aqueous conversion of [Ni(C3H2O4)(OH)(H2O)3]⁻ (octahedral, triplet, ligand bound by 2 carboxyl O) to [Ni(C3H2O4)(OH)(H2O)2]⁻ (square pyramidal, triplet, ligand bound by 2 carboxyl O), balanced by liquid water; ligand, in any protonation state: malonate | r2SCAN-D4/SMD//B3LYP-D4 with no outer waters (remark: not checked against measurements) | ΔG° at 25 °C 10.5 kJ mol⁻¹
CH3CH2OH* dissociation to CH3CH2O* + H* on Cl/Rh(111) with 6.0 Cl atoms/nm², 1.01 nm² cell | rev-vdW-DF2 (remark: this method missed its lab check on clean surfaces' barriers) | E_TS − E_IS, with the adsorbed reactant as initial state 1.07 eV | reverse barrier height, E_b,rev, from products at infinite separation on the surface 0.66 eV | TS energy shift, covered minus clean surface, gas-referenced 0.18 eV
BaMg2Sn2 (P4/nmm), r2SCAN structure | HSE06 + Boltzmann transport with a constant mean free path (remark: the same calculation in r2SCAN missed its lab check; a component's sign depends on the scattering that is assumed; may not be converged; so anisotropic that a polycrystal's value can lie far from the mean) | ordinary R_H at 295 K (H ∥ a, low-field limit, negative if electron-like) 5.71 ×10⁻¹⁰ m³/C | ordinary weak-field Hall coefficient at 295 K with the field along the c axis (negative for electron-like carriers) 4.12 ×10⁻¹⁰ m³/C | direction-averaged ordinary low-field Hall coefficient R_H at 295 K (negative for electrons) 5.18 ×10⁻¹⁰ m³/C
amorphous SiO2 film surface with an areal OH density of 4.1/nm², reaction O-H* + HfCl4 → O-HfCl3* + HCl at a full inhibitor layer of (3-aminopropyl)triethoxysilane (bound by APTES + H* → SiC7H18NO2* + C2H6O; 1.4 per nm²), 1.45 nm² cell, gas at 10 Pa | transition-state theory on r2SCAN+rVV10 (remark: not checked against measurements; from a constrained structure, not a true saddle; one patch of a glass that a learned potential made; the products lie above the transition state; the slab has a lower form; with estimated vibrations) | Arrhenius parameter E_a for the rate constant from the adsorbed state at 250 °C 0.06 eV | log10 of the prefactor of the reaction from the adsorbed state in s⁻¹ at 250 °C 13.1 | log10 of the rate constant from the adsorbed state in s⁻¹ at 250 °C 12.5 | log10 of the reactive sticking coefficient at 250 °C 0.0
InGaZnO4 (amorphous, quench rate = 270 K/ps), O atom (bonded to 1 In and 3 Zn; 3.93 Å from the defect) at an O vacancy (charge 0; the missing O was bonded to 2 In, 1 Ga and 1 Zn; nearest metals Zn at 1.8 Å, In at 1.9 Å, In at 2.7 Å, Ga at 3.3 Å and Ga at 3.5 Å) | DFT-r2SCAN (remark: not checked against measurements; a learned potential made the glass; includes a lasting rearrangement of the glass; with the core hole its sign may differ) | initial-state ΔBE(O 1s) vs. the O mean in the defect-free film -0.42 eV | initial-state chemical shift of the O 1s XPS binding energy from the same atom's defect-free value -0.36 eV
wurtzite AlN co-doped with Mg (8.33% of cation sites) and Zr (8.33% of cation sites), (0001) film at 0% biaxial strain, one quasi-random Al40Mg4Zr4N48 cell | r2SCAN+rVV10 (remark: this method missed its lab check) | k_t^2 10.9 %
Cl_O in amorphous In-Ga-Zn-O (In:Ga:Zn = 1:4:1), at an O site originally bonded to Ga at 1.82 Å, Zn at 1.96 Å, In at 2.08 Å | DFT-HSE06 (remark: a learned potential made the glass; not checked against measurements; one site in one model; includes a lasting rearrangement of the glass) | transition level ε(+/−) measured down from the CBM -0.44 eV
bare tungsten(110), reaction [C4H10O3P]H* + Hf(NEtMe)4 → [C4H10O3P]Hf(NEtMe)3* + HNEtMe (Hf(NEtMe)4 = tetrakis(ethylmethylamido)hafnium) at a full inhibitor layer of butylphosphonic acid (bound by BuPO3H2 → PC4H10O3* + ½ H2; 5.4 per nm²), less one molecule per cell,, 1.48 nm² cell, gas at 10 Pa | transition-state theory on optB88-vdW//r2SCAN+rVV10 (remark: not checked against measurements; a chelated product may be lower; a higher saddle may lie on the way; a product has no bond to the surface, and might desorb; an unconfirmed saddle; the reference layer relaxed to a lower form; with estimated vibrations) | log10 of the back-reaction rate constant in s⁻¹ at 250 °C 11.2
O_i defect in amorphous In-Ga-Zn oxide, cation ratio In:Ga:Zn = 4:2:3, at a site where it rests at charge 0 as a peroxide ion, with O bonded to Ga at 1.89 Å, Zn at 2.09 Å, and O bonded to Ga at 2.05 Å, Zn at 2.25 Å, In at 2.40 Å | HSE06 (relaxed in HSE06) (remark: a learned potential made the glass; not checked against measurements, and a related check on crystals missed; one site in one model) | effective electron–electron correlation energy U -1.39 eV
sublimation Al2(C5H10N)2H4(s) → Al2(C5H10N)2H4(g) (C5H10N has SMILES C1CC[N-]CC1), molecular crystal, space group P21/c, 2 formula units per primitive cell | rev-vdW-DF2 (remark: this method missed its lab check on differences between like compounds; probably too high, as the crystal has no thermal expansion or disorder; a very soft mode may overstate the entropy and pressure) | molar entropy of sublimation at T = 298 K and p = 1 bar 213 J/(mol K)
Mo3Se4 (R-3), r2SCAN structure | LAK | average Fermi velocity 1.64 ×10⁵ m/s
N_O in amorphous In-Ga-Zn-O (In:Ga:Zn = 1:1:2), at an O site originally bonded to Zn at 1.97 Å, Zn at 2.07 Å, In at 2.13 Å, In at 2.29 Å | HISS (remark: a learned potential made the glass; not checked against measurements, and a related check on crystals missed; one site in one model) | ΔE_rxn of O vacancy filling (½N2 reference, charge 0 → -1, E_F = E_C, negative when favored) -0.17 eV | ΔE_rxn of O vacancy filling (½N2 reference, charge +2 → -1, E_F = E_C, negative when favored) -1.74 eV
B2 ScZn (Pm-3m), r2SCAN structure | HSE06 + Boltzmann transport with a constant mean free path (remark: the same calculation in r2SCAN missed its lab check; the mean Hall coefficient's sign depends on the scattering that is assumed) | ordinary R_H at 295 K (low-field limit, negative if electron-like) 1.28 ×10⁻¹⁰ m³/C
reaction Mo(CH2CHCH2)Cp(CO)* → MoCp(CO)* + CH2CHCH2* on Mo(110) | r2SCAN+rVV10//rev-vdW-DF2 (remark: this method puts whole depositions too far uphill; close to its periodic image, so may depend on the cell's size) | reaction energy relative to isolated adsorbed species, without coadsorbate interactions -0.64 eV
SiH3 on hydroxylated monoclinic ZrO2(-111) with 4.5 bridging OH per nm², coverage 0.75 per nm², intact | HSE06-D3//r2SCAN+rVV10 (remark: not checked against measurements; a bond of the surface opens) | electronic adsorption energy ΔE_ads, exothermic negative -1.81 eV
gas-phase ion-pair formation e⁻ + InH2(hmds) → InH(hmds)⁺ + H⁻ + e⁻, hmds: bis(trimethylsilyl)amido | PBE0-D3(BJ)//ωB97X-D3(BJ) (remark: not checked against measurements) | thermodynamic threshold energy at 0 K 8.12 eV
an isolated pair of neutral Br and Sr atoms, lowest electronic state found, the interaction energy over the bare nuclei's repulsion | scalar-relativistic r2SCAN (remark: not checked against measurements) | ratio of the interatomic potential to the unscreened nuclear Coulomb repulsion at 1.3 Å 0.00398 | ratio of the interatomic potential to the unscreened nuclear Coulomb repulsion at 1.4 Å 0.00299 | ratio of the interatomic potential to the unscreened nuclear Coulomb repulsion at 1.5 Å 0.00221 | ratio of the interatomic potential to the unscreened nuclear Coulomb repulsion at 1.6 Å 0.00157 | ratio of the interatomic potential to the unscreened nuclear Coulomb repulsion at 1.8 Å 0.000664 | ratio of the interatomic potential to the unscreened nuclear Coulomb repulsion at 2 Å 9.87e-05
neutral He atom interacting with a neutral Ti atom in vacuum, lowest electronic state found, relative to the separate atoms | scalar-relativistic LDA (remark: not checked against measurements) | pair potential V(r) at r = 1.2 Å 4.724 eV | pair potential V(r) at r = 1.3 Å 2.774 eV | pair potential V(r) at r = 1.4 Å 1.524 eV | pair potential V(r) at r = 1.5 Å 0.778 eV | pair potential V(r) at r = 1.6 Å 0.352 eV | pair potential V(r) at r = 1.8 Å 0.008 eV
the gas-phase dissociation PO2Br → PO2 + Br | r2SCAN-D4//ωB97X-D3(BJ) (remark: not checked against measurements) | bond dissociation energy (BDE) at 0 K 2.84 eV
4H-SiC, B_i, 4H polytype, charge +2, spin 1/2, about C3v symmetry, nucleus: C with 4 Si at 1.87 to 1.89 Å, 2.92 Å from the atom with the most spin, mean of 3 alike | DFT-HSE06 | ¹³C hyperfine A-tensor eigenvalue closest to zero 3.74 MHz | ¹³C hyperfine tensor eigenvalue with the second-largest absolute value 3.78 MHz | A(¹³C) principal value (largest in magnitude) 8.06 MHz | core spin-polarisation contribution to the ¹³C Fermi contact term -0.71 MHz
one Zn atom on free-standing nanoporous graphene with a pore made by removing one carbon hexagon, its 6 rim atoms replaced by N | rev-vdW-DF2 on r2SCAN+rVV10 geometries (remark: the same calculation in r2SCAN+rVV10 missed its lab check) | depth of the deepest binding site below the free-atom energy (positive if bound) 1.33 eV | energy change from an adatom on the pristine sheet to the most stable site -1.20 eV
Ru2Al3 (I4/mmm), Os2Al3-type structure | RPBE | lattice constant a 3.119 Å | c-axis lattice parameter 14.439 Å
a free-standing (101) film of 6 cation layers cut from tetragonal (P42/nmc) HfO2, indexed on a 3.6 × 3.6 × 5.2 Å cell, bare, doped with 1 Ca for Hf and 1 O vacancy per 45 Å² cell, dopants in the second cation layer | PBEsol on r2SCAN+rVV10 geometries (remark: not checked against measurements; the doped film is only metastable) | solution energy (taking up rock-salt CaO and giving off monoclinic HfO2) -0.896 eV per Ca | change in vacuum-level offset upon doping (face nearer the dopants minus far face) -0.83 eV
gas-phase addition pathway from WO2Cl2 + SiH4 to WO(SiH3)(OH)Cl2 | CCSD(T)//ωB97X-D3(BJ) (remark: not checked against measurements) | enthalpy of reaction at 298 K 56.2 kJ mol⁻¹
the aqueous half-reaction [MoO2(OH)2(H2O)] + e⁻ ⇌ [MoO(OH)4]⁻ | r2SCAN-D4/SMD//B3LYP-D4 with 12 explicit outer waters (remark: the method's mean absolute error on like measurements is 0.30 V) | standard electrode potential relative to the standard hydrogen electrode (SHE) -0.26 V
TiN (Fm-3m), in hydrostatic tension | DFT-r2SCAN (remark: run without spin, though a magnetic state lies lower at the highest stress; past the first instability in r2SCAN) | hydrostatic tensile stress at a mean linear strain of 6% 35.7 GPa | hydrostatic tensile stress at a mean linear strain of 8% 41.8 GPa | hydrostatic tensile stress at a mean linear strain of 10% 46.0 GPa | hydrostatic tensile stress at a mean linear strain of 12% 48.6 GPa | hydrostatic tensile stress at a mean linear strain of 14% 50.1 GPa | hydrostatic tensile stress at a mean linear strain of 16% 50.7 GPa
amorphous phase of In-Ga-Zn-O with 2:2:1 cation stoichiometry, Zn atom (bonded to 4 O; 2.93 Å from the defect) at interstitial H (charge +1; as a hydroxyl; nearest metals Ga at 2.3 Å, Zn at 2.5 Å, Zn at 2.9 Å, In at 3.0 Å and In at 3.1 Å) | HSE06 on r2SCAN geometries (remark: such values missed their lab check; a learned potential made the glass; the sign means little, as η is near 1) | QCC C_Q for Zn-67 14.3 MHz
gas-phase reaction Zn(acac)2 + H2O → Zn(OH)(acac) + Hacac, acac: acetylacetonato | CCSD(T)//PBE0-D3(BJ) (remark: not checked against measurements) | reaction enthalpy at 298 K 106.4 kJ mol⁻¹
Si dangling bond back-bonded to three C atoms near the SiO2/4H-SiC(11-20) interface, 0.8 Å into the 4H-SiC from interface 1, total charge 0, reaction: Si• + H2 → Si-H + H | RPBE + transition-state theory with a kT/h prefactor (remark: one path at one site in one model; the same calculation in HSE06 missed its lab check) | log10 of the forward rate constant (s⁻¹) from the ZPE-corrected barrier at 125 °C 4.5 | log10 of the forward rate constant (s⁻¹) from the ZPE-corrected barrier at 400 °C 8.2
Gd,Ta-codoped polar orthorhombic ZrO2 (Pca2₁) with 12.5% Gd and 12.5% Ta on the cation sites, stress-free, one quasi-random Zr24Gd4Ta4O64 cell, uniform polarization reversal with oxygen crossing the cation planes, through Pbcm | DFT-r2SCAN (remark: not checked against measurements) | polarisation switching barrier 128.2 meV per formula unit | ΔE between final and initial polarization states, E_final − E_initial, with dopants kept on their original sites 0.5 meV per formula unit | P_s = ΔP/2 along the c axis 69.1 μC/cm2
1L-SnSe in the SnS-type phase, at +2% biaxial strain, relaxed from a polar start | DFT-PBEsol (remark: not checked against measurements) | lattice constant along the armchair (AC) axis 4.321 Å | in-plane lattice constant along zigzag 4.322 Å | separation of the two outermost atomic planes 2.68 Å | off-centre shift of the cations in the armchair direction 0.193 Å | 2D in-plane polarisation 168 pC/m | metal-ion effective charge averaged over its polar off-centering 5.1 e
amorphous In-Zn oxide (In:Zn = 1:1), O atom (neighbours Zn at 1.98 Å (which has 4 O), Zn at 2.00 Å (4 O), Zn at 2.06 Å (4 O), In at 2.17 Å (5 O); 2.73 Å from the defect) at an O vacancy (charge 0; the missing O was bonded to 3 In; nearest metals In at 1.8 Å, In at 1.9 Å, In at 2.7 Å, Zn at 3.0 Å and Zn at 3.3 Å), 1 eV broadening, energy scale calibrated to ZnO's measured peak | LAK with a full core hole on r2SCAN geometries (remark: such values missed their lab check; a learned potential made the glass) | O K-edge absorption threshold (taken at a cross-section of 0.25 Mb) 531.74 eV | O K-edge absorption centroid position in the 528–548 eV window 538.49 eV | O K-edge XANES peak energy (peak 1 of 5) 533.5 eV | hν at the 2nd of 5 O K-edge absorption maxima 535.2 eV | hν at O K-edge XAS peak 3 of 5 538.7 eV | O K-edge NEXAFS peak position (4th of 5) 543.0 eV